Calculated properties

- Zn2SnO4 (P4122) with F on 3.12% of the O sites (1.5×10²¹ cm⁻³), periodic array of neutral dopants, site beside 3 Zn and 1 Sn, at the undoped r2SCAN lattice, site symmetry 1, no spin-orbit coupling: TASK on r2SCAN geometries (remark: not checked against measurements; another form is close in energy, and other methods may prefer it) shift of the valence band edge on doping (aligned at the host's cores) -0.052 eV, spectral weight kept by the valence band edge 93 %, share of the valence band edge on F 0.0 %, shift of the conduction band edge on doping (aligned at the host's cores) -0.157 eV, spectral weight kept by the conduction band edge 99 %, share of the conduction band edge on F 0.8 %
- SiC (polytype 4H, P63mc) with 3.8×10²⁰ cm⁻³ of Bi impurities at 0.781% occupancy of the C sublattice, periodically repeated neutral dopants, h site coordinated by 4 Si, r2SCAN lattice constants of the pristine host, site symmetry 3m, no SOC: LAK on r2SCAN geometries (remark: not checked against measurements; another form is close in energy, and other methods may prefer it; its carriers are neither clearly free nor bound) shift of the valence band edge on doping (aligned at the host's cores) -0.080 eV, spectral weight kept by the valence band edge 83 %, share of the valence band edge on Bi 0.9 %, spin splitting of the valence band edge (minority minus majority) 0.001 eV
- cubic SrTiO3 (Pm-3m) with a 12.5% Mo fraction on the Ti sublattice (2.1×10²¹ cm⁻³), periodically doped with neutral impurities, r2SCAN cell parameters from before doping, excluding SOC: HSE06 on r2SCAN geometries (remark: not checked against measurements; its carriers are neither clearly free nor bound) shift of the valence band edge on doping (aligned at the host's cores) -0.088 eV, spectral weight kept by the valence band edge 100 %, share of the valence band edge on Mo 0.0 %
- ZnSe (F-43m) with Na replacing 1.56% of the Zn atoms (3.4×10²⁰ cm⁻³), periodically doped with neutral impurities, r2SCAN cell parameters from before doping, excluding SOC: r2SCAN (remark: not checked against measurements) shift of the valence band edge on doping (aligned at the host's cores) 0.053 eV, spectral weight kept by the valence band edge 91 %, share of the valence band edge on Na 0.1 %, shift of the conduction band edge on doping (aligned at the host's cores) 0.051 eV, spectral weight kept by the conduction band edge 98 %, share of the conduction band edge on Na 0.1 %
- InSb (F-43m) with N replacing 1.56% of the Sb atoms (2.3×10²⁰ cm⁻³), periodic doping, neutral charge state, lattice vectors held at pristine r2SCAN+rVV10 values, SOC off: r2SCAN (remark: not checked against measurements; the doped cell's gap is inverted; the doped cell is a semimetal) shift of the valence band edge on doping (aligned at the host's cores) -0.018 eV, spectral weight kept by the valence band edge 96 %, share of the valence band edge on N 0.5 %, shift of the conduction band edge on doping (aligned at the host's cores) -0.395 eV, spectral weight kept by the conduction band edge 58 %, share of the conduction band edge on N 3.1 %
- MgZnO2 (Pmc21) with Sb on 6.25% of the Zn sites (1.3×10²¹ cm⁻³), ordered alloy, periodic array of neutral dopants, at the undoped r2SCAN lattice, site symmetry m, no spin-orbit coupling: LAK on r2SCAN geometries (remark: not checked against measurements; another form is close in energy, and other methods may prefer it) shift of the valence band edge on doping (aligned at the host's cores) -0.020 eV, spectral weight kept by the valence band edge 82 %, share of the valence band edge on Sb 0.0 %, shift of the conduction band edge on doping (aligned at the host's cores) 0.347 eV, spectral weight kept by the conduction band edge 77 %, share of the conduction band edge on Sb 8.9 %
- γ-InSe (R3m) with Zn on 6.25% of the In sites (1.1×10²¹ cm⁻³), bulk layered crystal, periodic array of neutral dopants, site beside 3 Se and 1 In (in its layer's lower half, along z), at the undoped r2SCAN+rVV10 lattice, site symmetry 3m, no spin-orbit coupling: r2SCAN on r2SCAN+rVV10 geometries (remark: not checked against measurements; another form is close in energy, and other methods may prefer it) shift of the valence band edge on doping (aligned at the host's cores) 0.181 eV, spectral weight kept by the valence band edge 93 %, share of the valence band edge on Zn 2.2 %, spin splitting of the valence band edge (minority minus majority) 0.053 eV, shift of the conduction band edge on doping (aligned at the host's cores) 0.093 eV, spectral weight kept by the conduction band edge 96 %
- AlSb (F-43m) with S on 3.12% of the Sb sites (5.4×10²⁰ cm⁻³), periodic array of neutral dopants, at the undoped r2SCAN+rVV10 lattice, no spin-orbit coupling: TASK on r2SCAN geometries (remark: not checked against measurements; its carriers are neither clearly free nor bound) shift of the valence band edge on doping (aligned at the host's cores) -0.053 eV, spectral weight kept by the valence band edge 95 %, share of the valence band edge on S 0.6 %
- Se-substituted 4H-SiC (P63mc, 6.25% of Si atoms replaced, dopant density 3.0×10²¹ cm⁻³), neutral impurity under periodic boundary conditions, cubic-like (k) site surrounded by 4 C, site-symmetry group m (Cs), cell held at the undoped r2SCAN lattice, without spin-orbit coupling: r2SCAN (remark: not checked against measurements; another form is close in energy, and other methods may prefer it) shift of the valence band edge on doping (aligned at the host's cores) -0.054 eV, spectral weight kept by the valence band edge 86 %, share of the valence band edge on Se 3.2 %
- ZnO (P63mc) with Hf on 6.25% of the Zn sites (2.6×10²¹ cm⁻³), periodic array of neutral dopants, at the undoped r2SCAN lattice, site symmetry 3m, no spin-orbit coupling: HSE06 on r2SCAN geometries (remark: not checked against measurements; another form is close in energy, and other methods may prefer it) shift of the valence band edge on doping (aligned at the host's cores) -0.022 eV, spectral weight kept by the valence band edge 64 %, share of the valence band edge on Hf 0.1 %, shift of the conduction band edge on doping (aligned at the host's cores) -0.567 eV, spectral weight kept by the conduction band edge 93 %, share of the conduction band edge on Hf 2.6 %
- Se-doped AlSb (F-43m, 6.25% of Sb sites substituted, 1.1×10²¹ cm⁻³), periodic doping, neutral charge state, lattice vectors held at pristine r2SCAN+rVV10 values, SOC off: TASK on r2SCAN geometries (remark: not checked against measurements) shift of the valence band edge on doping (aligned at the host's cores) -0.108 eV, spectral weight kept by the valence band edge 93 %, share of the valence band edge on Se 1.4 %, shift of the conduction band edge on doping (aligned at the host's cores) -0.186 eV, spectral weight kept by the conduction band edge 63 %, share of the conduction band edge on Se 10 %
- sulfur-doped 2H-MoTe2 (P63/mmc) at a doping level of 2.6×10²⁰ atoms/cm³ (1% Te-site substitution), layered crystal in bulk form, neutral dopant superlattice, r2SCAN+rVV10 cell parameters of the undoped host, SOC excluded: TASK on r2SCAN+rVV10 geometries (remark: not checked against measurements) shift of the valence band edge on doping (aligned at the host's cores) 0.010 eV, spectral weight kept by the valence band edge 99 %, share of the valence band edge on S 0.5 %, shift of the conduction band edge on doping (aligned at the host's cores) 0.007 eV, spectral weight kept by the conduction band edge 99 %, share of the conduction band edge on S 0.2 %
- Mg-doped BP (F-43m, 6.25% of B sites substituted, 2.7×10²¹ cm⁻³), periodically doped with neutral impurities, r2SCAN cell parameters from before doping, excluding SOC: TASK on r2SCAN geometries (remark: not checked against measurements) shift of the valence band edge on doping (aligned at the host's cores) 0.548 eV, spectral weight kept by the valence band edge 71 %, share of the valence band edge on Mg 2.7 %, shift of the conduction band edge on doping (aligned at the host's cores) 0.225 eV, spectral weight kept by the conduction band edge 88 %, share of the conduction band edge on Mg 1.4 %
- ZnO (P63mc) with V on 6.25% of the Zn sites (2.6×10²¹ cm⁻³), periodic array of neutral dopants, at the undoped r2SCAN lattice, no spin-orbit coupling: HSE06 on r2SCAN geometries (remark: not checked against measurements) shift of the valence band edge on doping (aligned at the host's cores) -0.045 eV, spectral weight kept by the valence band edge 74 %, share of the valence band edge on V 0.2 %, shift of the conduction band edge on doping (aligned at the host's cores) -0.229 eV, spectral weight kept by the conduction band edge 99 %, share of the conduction band edge on V 2.0 %
- cubic SrTiO3 (Pm-3m) with Ta/(Ta+Ti) = 3.7% (6.2×10²⁰ cm⁻³), periodically doped with neutral impurities, r2SCAN cell parameters from before doping, excluding SOC: LAK on r2SCAN geometries (remark: not checked against measurements; forms that distort the whole host were lower) shift of the valence band edge on doping (aligned at the host's cores) -0.047 eV, spectral weight kept by the valence band edge 100 %, share of the valence band edge on Ta 0.0 %, shift of the conduction band edge on doping (aligned at the host's cores) 0.031 eV, spectral weight kept by the conduction band edge 99 %, share of the conduction band edge on Ta 2.0 %
- MgZnO2 (Pmc21) with 3.12% of the O sites occupied by H (1.3×10²¹ cm⁻³), ordered alloy, periodic array of neutral dopants, site beside 2 Mg and 2 Zn, at the undoped r2SCAN lattice, site symmetry m, no spin-orbit coupling: TASK on r2SCAN geometries (remark: not checked against measurements; another form is close in energy, and other methods may prefer it) shift of the valence band edge on doping (aligned at the host's cores) -0.049 eV, spectral weight kept by the valence band edge 87 %, share of the valence band edge on H 0.0 %, shift of the conduction band edge on doping (aligned at the host's cores) 0.091 eV, spectral weight kept by the conduction band edge 96 %, share of the conduction band edge on H 2.3 %
- antimony-doped 2H-MoSe2 (P63/mmc) at a doping level of 6.7×10²⁰ atoms/cm³ (2.08% Se-site substitution), layered crystal in bulk form, neutral dopant superlattice, r2SCAN+rVV10 cell parameters of the undoped host, SOC excluded: HSE06 on r2SCAN+rVV10 geometries (remark: not checked against measurements) shift of the valence band edge on doping (aligned at the host's cores) 0.108 eV, spectral weight kept by the valence band edge 96 %, share of the valence band edge on Sb 3.6 %, shift of the conduction band edge on doping (aligned at the host's cores) 0.019 eV, spectral weight kept by the conduction band edge 99 %, share of the conduction band edge on Sb 0.5 %
- Zn2SnO4 (P4122):Sb_Zn 12.5%, 3.1×10²¹ cm⁻³, dopants: neutral and periodic, site neighbors: 4 O, lattice: undoped r2SCAN, site symmetry: 2, SOC: off: TASK on r2SCAN geometries (remark: not checked against measurements) shift of the valence band edge on doping (aligned at the host's cores) -0.077 eV, spectral weight kept by the valence band edge 87 %, share of the valence band edge on Sb 0.5 %, shift of the conduction band edge on doping (aligned at the host's cores) 0.505 eV, spectral weight kept by the conduction band edge 58 %, share of the conduction band edge on Sb 10 %
- AlAs (F-43m) with C replacing 3.12% of the As atoms (6.8×10²⁰ cm⁻³), periodically doped with neutral impurities, r2SCAN cell parameters from before doping, excluding SOC: HSE06 on r2SCAN geometries (remark: not checked against measurements) shift of the valence band edge on doping (aligned at the host's cores) 0.086 eV, spectral weight kept by the valence band edge 98 %, share of the valence band edge on C 1.5 %, shift of the conduction band edge on doping (aligned at the host's cores) 0.033 eV, spectral weight kept by the conduction band edge 97 %, share of the conduction band edge on C 1.3 %
- cubic SrTiO3 (Pm-3m) with a 12.5% Si fraction on the Ti sublattice (2.1×10²¹ cm⁻³), periodically doped with neutral impurities, r2SCAN cell parameters from before doping, excluding SOC: HSE06 on r2SCAN geometries (remark: not checked against measurements) shift of the valence band edge on doping (aligned at the host's cores) 0.119 eV, spectral weight kept by the valence band edge 99 %, share of the valence band edge on Si 0.0 %, shift of the conduction band edge on doping (aligned at the host's cores) 0.052 eV, spectral weight kept by the conduction band edge 76 %, share of the conduction band edge on Si 0.0 %
- SiGe (F-43m) with Se on 1.56% of the Si sites (3.7×10²⁰ cm⁻³), ordered alloy, periodic array of neutral dopants, at the undoped r2SCAN lattice, site symmetry -43m, no spin-orbit coupling: LAK on r2SCAN geometries (remark: not checked against measurements; its carriers are neither clearly free nor bound) shift of the valence band edge on doping (aligned at the host's cores) -0.043 eV, spectral weight kept by the valence band edge 98 %, share of the valence band edge on Se 0.8 %
- InAs (F-43m) with Sn replacing 3.12% of the As atoms (5.6×10²⁰ cm⁻³), periodic doping, neutral charge state, lattice vectors held at pristine r2SCAN+rVV10 values, SOC off: r2SCAN (remark: not checked against measurements) shift of the valence band edge on doping (aligned at the host's cores) 0.191 eV, spectral weight kept by the valence band edge 81 %, share of the valence band edge on Sn 12 %, shift of the conduction band edge on doping (aligned at the host's cores) 0.096 eV, spectral weight kept by the conduction band edge 97 %, share of the conduction band edge on Sn 1.1 %
- beryllium-doped silicon (Fd-3m) with a substitutional dopant concentration of 7.7×10²⁰ cm⁻³ (1.56 at.%), periodically doped with neutral impurities, r2SCAN cell parameters from before doping, excluding SOC: HSE06 on r2SCAN geometries (remark: not checked against measurements) shift of the valence band edge on doping (aligned at the host's cores) 0.263 eV, spectral weight kept by the valence band edge 90 %, share of the valence band edge on Be 5.4 %, shift of the conduction band edge on doping (aligned at the host's cores) 0.097 eV, spectral weight kept by the conduction band edge 99 %, share of the conduction band edge on Be 0.5 %
- Zn-site-doped ZnO (P63mc, [Mo]/([Mo]+[Zn]) = 6.25%, N_Mo = 2.6×10²¹ cm⁻³), q = 0 dopants in a periodic supercell, undoped-host r2SCAN lattice parameters, site symmetry Cs, scalar-relativistic: TASK on r2SCAN geometries (remark: not checked against measurements; another form is close in energy, and other methods may prefer it; dopant states pin the Fermi level, so the carrier count is an estimate) shift of the valence band edge on doping (aligned at the host's cores) -0.060 eV, spectral weight kept by the valence band edge 71 %, share of the valence band edge on Mo 0.4 %, spin splitting of the valence band edge (minority minus majority) 0.019 eV, shift of the conduction band edge on doping (aligned at the host's cores) -0.131 eV, spectral weight kept by the conduction band edge 60 %
- Mo-doped MgZnO2 (Pmc2₁) with 3.12% of the Mg sites replaced by Mo (6.6×10²⁰ cm⁻³), ordered alloy, periodic array of neutral dopants, at the undoped r2SCAN lattice, site symmetry 1, no spin-orbit coupling: LAK on r2SCAN geometries (remark: not checked against measurements; another form is close in energy, and other methods may prefer it) shift of the valence band edge on doping (aligned at the host's cores) -0.014 eV, spectral weight kept by the valence band edge 91 %, share of the valence band edge on Mo 0.1 %, spin splitting of the valence band edge (minority minus majority) 0.005 eV, shift of the conduction band edge on doping (aligned at the host's cores) -0.002 eV, spectral weight kept by the conduction band edge 78 %
- 2H-MoS2 (P63/mmc) with W on 4.17% of the Mo sites (7.7×10²⁰ cm⁻³), bulk layered crystal, periodic array of neutral dopants, at the undoped r2SCAN+rVV10 lattice, no spin-orbit coupling: TASK on r2SCAN+rVV10 geometries (remark: not checked against measurements) shift of the valence band edge on doping (aligned at the host's cores) 0.002 eV, spectral weight kept by the valence band edge 100 %, share of the valence band edge on W 2.0 %, shift of the conduction band edge on doping (aligned at the host's cores) 0.010 eV, spectral weight kept by the conduction band edge 88 %, share of the conduction band edge on W 1.2 %
- 2H-MoS2 (P63/mmc) with Ti on 4.17% of the Mo sites (7.7×10²⁰ cm⁻³), bulk layered crystal, periodic array of neutral dopants, at the undoped r2SCAN+rVV10 lattice, no spin-orbit coupling: r2SCAN on r2SCAN+rVV10 geometries (remark: not checked against measurements; its carriers just fill a band of the ordered array, and might be free in a random alloy) shift of the valence band edge on doping (aligned at the host's cores) 0.140 eV, spectral weight kept by the valence band edge 89 %, share of the valence band edge on Ti 4.0 %, shift of the conduction band edge on doping (aligned at the host's cores) 0.053 eV, spectral weight kept by the conduction band edge 95 %, share of the conduction band edge on Ti 0.4 %
- ZnTe (F-43m) with Br replacing 1.56% of the Te atoms (2.8×10²⁰ cm⁻³), periodic doping, neutral charge state, lattice vectors held at pristine r2SCAN+rVV10 values, SOC off: TASK on r2SCAN geometries (remark: not checked against measurements) shift of the valence band edge on doping (aligned at the host's cores) -0.033 eV, spectral weight kept by the valence band edge 97 %, share of the valence band edge on Br 0.2 %, shift of the conduction band edge on doping (aligned at the host's cores) -0.167 eV, spectral weight kept by the conduction band edge 66 %, share of the conduction band edge on Br 3.1 %